We ran HSE06 on Sr substituting for La in La2NiAl4Ge2 [I4/mmm] (1 in 8) and found that its average DOS within approximately ±0.4 eV of the Fermi level is 0.347 states/eV per atom.

We ran r²SCAN on InGa<sub>6</sub>AlN<sub>8</sub> [P-4m2] and found that its calculated widest DOS gap near the Fermi level E<sub>F</sub> is 1.924 eV and its calculated energy gap between occupied and unoccupied states is 1.924 eV.